Calculated properties

Calculations on hexagonal O1 Se5 Ti6 (P-62m) with BEEF-vdW yield a formation enthalpy of -1.15 eV atom⁻¹.
With GGA-PBEsol, we obtain for cubic Ag1 Pd1 Ti6 (Pm-3) a formation enthalpy of -0.21 eV atom⁻¹.
Calculations on tetragonal Hf2 Mg2 Ti1 (I4/mmm) with HSE yield a calculated band gap of 0.00 eV.
Calculations on Ta2MoN3 (P-62c) with PET-OMat-S (machine-learned potential) yield a volume per atom of 11.3 Å^3/atom.
With HISS, we obtain for cubic Ga1 Mg3 N1 (Pm-3m) a density of states within about 0.2 eV of the Fermi energy of 0.242 states/eV per atom.
With rev-vdW-DF2, we obtain for tetragonal Al1 Ca3 Mg2 (P4/mmm) a density of states within about 0.2 eV of the Fermi energy of 0.639 states/eV per atom.
With MACE-MPA-0 (machine-learned potential), we obtain for B2 MnPd (+2.4% equibiaxial strain in (001), other strain components zero) (remark: not the ground state) a lowest q = 0 optical phonon frequency ν_opt (minus sign if imaginary) of 162.2 cm⁻¹.
With PET-OMat-S (machine-learned potential), we obtain for orthorhombic C1 Nb1 Zr2 (Cmcm) (+1% equibiaxial strain in (010)) a lowest q = 0 optical phonon frequency ν_opt (minus sign if imaginary) of 16.46 cm⁻¹.
Calculations on tetragonal Fe2 Mn1 Pt1 (I4/mmm) (with the lattice vectors of MnFe2Ni) with r²SCAN (remark: doubtful: it relaxed to a cell whose proportions differ from the given one's by over 8%; without LO-TO splitting) yield a highest optical phonon frequency at Γ of 338 cm⁻¹.
Calculations on trigonal Cd1 O2 Sr1 (P3_121) with GGA-PBEsol (remark: doubtful) yield a hole effective mass (harmonic mean over directions) of 3.555 m_0.
Calculations on monoclinic Be1 Mg3 Te4 (Cm) (uniaxially strained by -0.5% along [010]) with r²SCAN yield a longest Mg–neighbour distance in the first coordination sphere of 2.851 Å and an average transverse strain of 0.137 %.
Calculations on orthorhombic O4 Rh1 Sc1 Zn1 (Imma) with r²SCAN yield an a-axis length of 6.128 Å, a lattice parameter b of 6.156 Å, a unit-cell edge length c of 8.406 Å, a volumetric mass density of 5.808 g/cc, an average nearest-neighbor distance ⟨dNN⟩ of 2.002 Å and a distance from rhodium to the closest atom in its first coordination shell of 2.070 Å.
With GGA-PBEsol, we obtain for η-AuSn4 (Ccce) (+0.8% biaxial strain in the (001) plane) a lowest q = 0 optical phonon frequency ν_opt (minus sign if imaginary) of 31.61 cm⁻¹.
With GGA-PBEsol, we obtain for LaBiInS4Cl (Cm) a formation enthalpy of -1.19 eV atom⁻¹.
Calculations on trigonal Hg1 Pb2 S6 Sn3 (P-31m) with GGA-PBEsol yield a formation enthalpy of -0.36 eV atom⁻¹.
In experiments on GeSe2 (layered, α-GeS2 type, P21/c), the density is 4.39 g/cm³. With GGA-PBEsol, we obtain for tetragonal germanium diselenide (GeSe2) (I4_1/amd) a volumetric mass density of 6.098 g/cc, an average nearest-neighbor distance ⟨dNN⟩ of 2.632 Å, an a-axis length of 5.426 Å, a unit-cell edge length c of 8.530 Å and an average of the 3 shortest interatomic distances from the Se site of 2.717 Å.
Calculations on rhombohedral zinc metasilicate (ZnSiO3) (R3c) with PET-OMAD-S+D3(BJ) (machine-learned potential) yield a GH of 149.9 GPa, a VRH-averaged elastic modulus E of 377.7 GPa, an elastic stiffness constant C11 of 521.9 GPa, an elastic stiffness constant C12 of 200.2 GPa, an elastic stiffness constant C13 of 135.3 GPa and an elastic stiffness constant C33 of 407.1 GPa.
With GW (G0W0 from PBE), we obtain for GaCl2I (C2/m) a calculated minimum vertical band gap of 5.453 eV.
With r²SCAN, we obtain for hexagonal Mn1 Pb1 Sc1 (P6_3/mmc) (remark: without LO-TO splitting) a highest optical phonon frequency at Γ of 198 cm⁻¹.
Calculations on tetragonal ordered Ti0.75Hf0.25Zn (P4/mmm) with GGA-PBEsol yield a formation enthalpy of -0.21 eV atom⁻¹.
With TM, we obtain for rhombohedral ordered Mg0.5Zn0.5S (R3m) (-3% equibiaxial strain in (0001)) a calculated band gap of 2.72 eV.
With PET-OMAD-S (machine-learned potential), we obtain for monoclinic As1 Se2 Y3 (C2/m) a volume per atom of 23.2 Å^3/atom.
With r²SCAN, we obtain for CrWMo2Pt8 (I4/mmm) a volumetric mass density of 18.28 g/cc, an average nearest-neighbor distance ⟨dNN⟩ of 2.712 Å, an a-axis length of 3.896 Å, a unit-cell edge length c of 23.80 Å, a mean W–neighbor distance (12 nearest neighbors) of 2.713 Å and a mean Cr–neighbor distance (12 nearest neighbors) of 2.713 Å.
With PBEsol+SOC, we obtain for triclinic S3 Se3 V1 Zr2 (P1) a net magnetic moment μ of 0.11 μB/atom.